Computed values

We ran transition-state theory on optB88-vdW//r2SCAN+rVV10 (no better than guessing on published processes) on the initial uptake of tetraisopropoxohafnium after the inhibitor aniline (100 Pa; a full layer wherever it stays) on clean copper (111) versus OH-terminated amorphous SiO2 (4.1 OH/nm²) (p_precursor = 10 Pa) (remark: r2SCAN+rVV10 missed its lab check on sticking probabilities; first steps on ideal surfaces, not a film's selectivity; one patch of a glass that a learned potential made; the limits are for a further step that takes 1 s or no time; the slab has a lower form; this approach missed its lab check on selectivity; uptake on Cu(111) is rough) and found that its lower limit of log10 of the uptake-rate ratio Cu(111)/SiO2 at 250 °C is -1.0, its lower limit of log10 of the uptake-rate ratio Cu(111)/SiO2 at 350 °C is -2.1, its orders of magnitude by which uptake on Cu(111) is faster than on SiO2 at 250 °C, upper limit is 0.0 and its orders of magnitude by which uptake on Cu(111) is faster than on SiO2 at 350 °C, upper limit is -0.1.